Simulation summary

compound, method, V_I hopping barrier E_mig for the easiest percolating pathway [eV]
β-CsSnI₃, "r2SCAN+rVV10 (on a learned potential's structures, which DFT didn't relax again where its forces were small, with any size correction from that potential's own relaxations)", 0.31